{"formula": "orthorhombic GaAlNAs", "sg": "Pmm2, #25", "case": "+1.5% uniaxial strain along [100], other dimensions held", "xc": "r²SCAN", "mean nearest-neighbour (NN) spacing [Å]": 2.111, "minimum first-shell distance around As [Å]": 2.358, "longest As–neighbour distance in the first coordination sphere [Å]": 2.385}